Simulation summary

formula & symmetry & theory & ΔH$_f$ [eV per atom] \\
\hline
Sc$_3$Ni$_8$Au & R3m & DFT-r2SCAN & -0.5 \\
Mg2TaAl5 & I4/mmm & DFT-r2SCAN & -0.1 \\
SrB$_2$Cl$_8$ & C2/c & r2SCAN+rVV10 & -1.6 \\
MgZr$_5$Ir$_6$ & Immm & DFT-r2SCAN & -0.9 \\
Ca$_3$Cr$_2$Si$_4$O$_{14}$ & C2/c & r2SCAN+U & -3.1 \\
Ru₂HoP₂ & #139 & DFT-r2SCAN & -1.1 \\
URh3B & Pm-3m & DFT-r2SCAN & -0.7 \\
YNiRhB$_2$C & I-4m2 & DFT-r2SCAN & -0.7 \\